DFT results

compound & symmetry & system & method & result \\
\hline
monoclinic Mn2Y2CSi2 & C2/m & under 1.5 GPa & r2SCAN & lowest optical phonon at the zone centre (negative if imaginary) 148.5 cm⁻¹ \\
rhombohedral TaScMg2O6 & R3 & (0001) in-plane biaxial strain of +1.5% & r2SCAN & lowest optical phonon at the zone centre (negative if imaginary) 193.4 cm⁻¹; mean electronic relative permittivity 4.015; long-wavelength refractive index (mean over directions) 2.004; birefringence (extraordinary less ordinary index) -0.047 \\
orthorhombic magnesium tungsten oxide & Cmcm & - & PBEsol & lowest optical phonon at the zone centre (negative if imaginary) 85.83 cm⁻¹; mean lattice thermal conductivity at 300 K 6.257 W/(m K); mean lattice thermal conductivity at 300 K with a single isotope of each element 6.311 W/(m K) \\
tetragonal ordered Ge0.125Si0.875C & P-4m2 & - & r2SCAN & lowest optical phonon at the zone centre (negative if imaginary) 140.3 cm⁻¹; mean lattice thermal conductivity at 300 K 221.6 W/(m K); lattice thermal conductivity across the c axis at 300 K 262.6 W/(m K); lattice thermal conductivity along the c axis at 300 K 139.8 W/(m K); mean lattice thermal conductivity at 300 K with a single isotope of each element 271.7 W/(m K) \\
monoclinic ZrKPO5 & C2/c & - & PBEsol & lowest optical phonon at the zone centre (negative if imaginary) 38.28 cm⁻¹; mean electronic relative permittivity 3.485; long-wavelength refractive index (mean over directions) 1.867 \\
InN & F-43m & -0.8% biaxial strain in the (001) plane & AM05 & lowest optical phonon at the zone centre (negative if imaginary) 437.6 cm⁻¹ \\
hexagonal dihafnium sulfide & P6_3/mmc & (0001) in-plane biaxial strain of +0.75% & HSE06 & lowest optical phonon at the zone centre (negative if imaginary) 81.49 cm⁻¹ \\
rhombohedral MoWTaP3 & R3 & - & r2SCAN & lowest optical phonon at the zone centre (negative if imaginary) 151.2 cm⁻¹ \\
TaFeCoSi & F-43m & - & PET-OMat-S (machine-learned potential) & lowest optical phonon at the zone centre (negative if imaginary) 193.8 cm⁻¹ \\
tetragonal GaPt2Zr2Sb & I-42d & - & PBEsol & lowest optical phonon at the zone centre (negative if imaginary) 97.91 cm⁻¹ \\
tetragonal GeSi2 & I4_1/amd & under 1.5 GPa & r2SCAN & lowest optical phonon at the zone centre (negative if imaginary) 115.1 cm⁻¹; mean lattice thermal conductivity at 300 K 73.08 W/(m K); lattice thermal conductivity across the c axis at 300 K 81.94 W/(m K); mean lattice thermal conductivity at 300 K with a single isotope of each element 85.61 W/(m K) \\
MgHgO2 & R-3m & - & vdW-DF-C09 & lowest optical phonon at the zone centre (negative if imaginary) 121.4 cm⁻¹ \\
trigonal ZnVCaF6 & P312 & (0001) in-plane biaxial strain of +2.4% & PBEsol & lowest optical phonon at the zone centre (negative if imaginary) 106.6 cm⁻¹ \\
monoclinic Au2Mo & C2/c & - & r2SCAN+rVV10 & lowest optical phonon at the zone centre (negative if imaginary) -84.38 cm⁻¹ \\
Heusler SnCo2Mn & - & - & PET-OMat-S (machine-learned potential) & lowest optical phonon at the zone centre (negative if imaginary) 203.4 cm⁻¹ \\
tetragonal AlSc4CuTe8 & P-42m & in the CuIn4AlTe8 lattice & r2SCAN & lowest optical phonon at the zone centre (negative if imaginary) 16.30 cm⁻¹ \\